Simulation summary

| Crystal | Symmetry | Theory | Calculated smallest valence-to-conduction band separation at the same k-point [eV] |
|---|---|---|---|
| K2NaPO4 | Pnma | DFT-HSE06 | 6.09 |